{"formula": "TiIrCo4", "sg": "F-43m", "case": "Rh substituting for Co, 1 in 16", "xc": "rMS-RPBEl", "remark": "doubtful: it includes the strain energy of another functional's geometry", "substitutional energy [eV]": 0.36}
{"formula": "wolframite-type NiWO₄", "case": "Sb_{W} center, 1 in 4", "xc": "DFT-r2SCAN", "remark": "not the ground state; doubtful", "substitutional energy [eV]": 4.55}
{"formula": "CaTeO₄", "sg": "No. 60", "case": "S_{O} center (next to 2 Te), 1 in 32", "xc": "DFT-r2SCAN", "remark": "doubtful: the cell isn't fully relaxed", "substitutional energy [eV]": 3.12}
{"formula": "P2WO8", "sg": "C2/m", "case": "As substituting for P (site 2 of 2), 1 in 8", "xc": "BEEF-vdW", "remark": "doubtful: it includes the strain energy of another functional's geometry", "substitutional energy [eV]": 4.18}
{"formula": "PdNiGe", "sg": "P4/nmm", "case": "Pb substituting for Ni, 1 in 8", "xc": "PET-OMat-S (machine-learned potential)", "substitutional energy [eV]": 3.91}
{"formula": "Cu3Au-type TiPt₃", "case": "Lu_{Ti} center, 1 in 8", "xc": "PET-MAD-S 1.6 (machine-learned potential)", "substitutional energy [eV]": -0.90}
{"formula": "Sc₄InBiO", "sg": "No. 11", "case": "Ta_{Sc} center (site 1 of 3), 1 in 16", "xc": "DFT-PBEsol", "substitutional energy [eV]": 2.54}
{"formula": "Sr₃CoRuO₆", "sg": "No. 167", "case": "Nb_{Ru} center, 1 in 4", "xc": "DFT-HSE06", "remark": "doubtful: it includes the strain energy of another functional's geometry", "substitutional energy [eV]": -5.03}
{"formula": "Ga₂Se₂Te", "sg": "No. 109", "case": "In_{Ga} center, 1 in 12", "xc": "DFT-r2SCAN", "substitutional energy [eV]": 0.05}
{"formula": "Mg₉In₂Sn", "sg": "No. 123", "case": "Ag_{Mg} center (site 1 of 4), 1 in 36", "xc": "PET-OMat-S (machine-learned potential)", "substitutional energy [eV]": -0.10}
{"formula": "Mg₃Ir₃ZnGa₂", "sg": "No. 189", "case": "Ag_{Ir} center, 1 in 9", "xc": "DFT-PBEsol", "substitutional energy [eV]": 0.83}
{"formula": "K₂NaIrH₆", "sg": "No. 225", "case": "Cd_{Ir} center, 1 in 4", "xc": "PET-OMat-S+D3(BJ) (machine-learned potential)", "substitutional energy [eV]": 2.90}
{"formula": "CaYIn₆", "sg": "No. 123", "case": "La_{Y} center, 1 in 4", "xc": "PET-MAD-S 1.6 (machine-learned potential)", "substitutional energy [eV]": -0.23}
{"formula": "rhombohedral LaAlO₃", "sg": "No. 167", "case": "Ta_{Al} center, 1 in 8", "xc": "mBEEF", "remark": "doubtful: it includes the strain energy of another functional's geometry", "substitutional energy [eV]": 4.60}
{"formula": "antiferroelectric PbZrO₃", "case": "Hf_{Zr} center, 1 in 8", "xc": "DFT (LDA)", "remark": "doubtful: it includes the strain energy of another functional's geometry", "substitutional energy [eV]": -0.41}
{"formula": "Ir₂Ga", "sg": "No. 10", "case": "Pd_{Ir} center (next to 6 Ga and 7 Ir), 1 in 16", "xc": "vdW-DF2", "remark": "doubtful: it includes the strain energy of another functional's geometry", "substitutional energy [eV]": -0.38}
{"formula": "CdI2-type SiS₂", "case": "Cu_{Si} center, 1 in 9", "xc": "rev-vdW-DF2", "substitutional energy [eV]": 2.18}
{"formula": "Al₃PAs₂", "sg": "No. 6", "case": "Sb_{P} center (site 1 of 2), 1 in 8", "xc": "TM", "remark": "doubtful: it includes the strain energy of another functional's geometry", "substitutional energy [eV]": 1.22}
{"formula": "MgZn₇O₈", "sg": "No. 12", "case": "Al_{Zn} center (site 1 of 4), 1 in 21", "xc": "DFT-PBEsol", "remark": "doubtful", "substitutional energy [eV]": -2.42}
{"formula": "wolframite-type ScTaO4", "sg": "P2/c", "case": "Hf substituting for Sc, 1 in 4", "xc": "MS1", "remark": "doubtful: it includes the strain energy of another functional's geometry", "substitutional energy [eV]": 1.86}
{"formula": "Tl2Cr2PbO8", "sg": "R-3m", "case": "Co substituting for Cr, 1 in 4", "xc": "DFT-PBEsol", "substitutional energy [eV]": 5.97}
{"formula": "wadsleyite (Mg₂SiO₄)", "sg": "No. 74", "case": "C_{Si} center, 1 in 8", "xc": "DFT-r2SCAN", "remark": "doubtful: the cell isn't fully relaxed", "substitutional energy [eV]": 6.49}
{"formula": "HfSn₄SSe₉", "case": "As_{Se} center (site 2 of 9) in a sheet, 1 in 18", "xc": "DFT-r2SCAN", "substitutional energy [eV]": 2.27}
{"formula": "Sr2IrCoSi2", "sg": "P-4m2", "case": "Ru substituting for Ir, 1 in 4", "xc": "DFT (LDA)", "remark": "doubtful: it includes the strain energy of another functional's geometry", "substitutional energy [eV]": 0.60}